Within GGA-PBE, ordered TaSi0.5Ge0.5 (space group #44) is found to have a lattice constant a of 3.231 Å, a lattice constant b of 8.082 Å and a lattice constant c of 5.077 Å. The point defect As_C (next to 1 Si and 3 Ta) in TaSiC2 (space group #156) (1 out of 16) was studied in GGA-PBEsol, where its density of states within about 0.4 eV of the Fermi level equals 0.279 states/eV per atom. Within r²SCAN, a neutral Sb interstitial in BaPtSb (space group P-6m2) (24-atom cell) is found to have a density of states within about 0.4 eV of the Fermi level of 0.384 states/eV per atom. The (11-20) face of Li2GeWO6 (space group #148) (7.6 Å slab) was studied in HSE06@PBE, where its ionization potential equals 8.6 eV. The (110) surface of zinc-blende InP (space group F-43m) (16.9 Å film) was studied in GGA-PBE, where its surface energy equals 0.6 J/m². When it is measured, the surface energy is 0.86 J/m² (single crystal, (110) face, indentation bend fracture). The (11-20) surface of PbSiC2 (space group R3m) (6.8 Å film) was studied in GGA-PBEsol, where its ionization potential equals 3.8 eV. Within RPBE, the point defect B_C in PtK2C2 (space group #164) (8.33% B doping) is found to have a theoretical gap between filled and empty levels of 0.000 eV. Within PW91, Ni2LaGe2 (space group #139) is found to have a density of states within about 0.2 eV of the Fermi level of 0.781 states/eV per atom. Within GGA-PBEsol, a film, in (10-10) orientation, of Ta2C (roughly 8 angstroms thick) is found to have a density of states within about 0.2 eV of the Fermi level of 0.825 states/eV per atom. Within GGA-PBE, the (010) face of AlIn2P2Sb (space group #44) (10.6 Å slab) (remark: doubtful: it includes the strain energy of another functional's geometry) is found to have a surface energy of 0.6 J/m². Within GGA-PBE, the (001) surface of WGe (space group P213) (10.0 Å film) is found to have a work function of 4.3 eV. SnTiSr2O6 (space group #127) was studied in r²SCAN, where its lattice constant a equals 5.604 Å, its lattice constant c equals 8.040 Å, its density equals 5.759 g/cm³, its mean distance to the nearest neighbour equals 2.111 Å and its shortest distance between two atoms equals 1.945 Å. ordered Ga0.75Al0.25As0.5P0.25Sb0.25 (space group #6) was studied in GFN1-xTB (tight binding), where its highest zone-centre vibration of the computed cell equals 371.4 cm⁻¹ and its energy of mixing from Ga3AlAs3Sb and Ga3AlP3Sb in the R3m structure equals -12.57 meV/atom. The (11-20) surface of In5P3Sb2 (space group R3m) (4.3 Å film) was studied in PBE0, where its electron affinity equals 3.1 eV. Within GGA-PBEsol, a neutral C interstitial in Ge (space group Ia-3) (32-atom cell) is found to have a largest shift of a host atom of 0.748 Å. Within r²SCAN, Pb substituting for Sc in O3-NaScO2 (space group R-3m) (1 in 7) is found to have a net spin moment of the cell of 1 μB and a largest spin moment on one atom of 0.248 μB. The (100) surface of orthorhombic MgSiN2 (space group Pna21) (10.6 Å film) was studied in AM05 (remark: doubtful: it includes the strain energy of another functional's geometry), where its surface energy equals 2.1 J/m². Within GGA-PBEsol, Al4GaTl3 (space group #166) is found to have a density of states within about 0.4 eV of the Fermi level of 0.471 states/eV per atom. The neutral point defect Li_i in willemite-II Si3N4 (N-rich case, periodic cell with 28 atoms) was studied in GGA-PBEsol, where its formation energy equals 4.1 eV. Within GGA-PBE, the point defect N_O (next to 1 W) in WO3 (space group #113) (8.33% N doping) is found to have a net spin moment of the cell of 1 μB and a largest spin moment on one atom of 0.521 μB. Within PBE0@PBE, a film, in (110) orientation, of GaP (approximately 10 Å thick, with As on the outermost P sites) is found to have a theoretical smallest direct gap of 2.891 eV. Within DFT-LDA, a freestanding sheet of GeBiSbTe4 (space group #160) (2 monolayers) is found to have a cleavage energy of 0.4 J/m². PdPtSi (space group #12) was studied in GGA-PBEsol, where its volume equals 15 Å³ per atom. Within GGA-PBEsol, L12 Al3Li is found to have a density of states within about 0.2 eV of the Fermi level of 0.314 states/eV per atom and a mean Fermi velocity of 11.93 10⁵ m/s.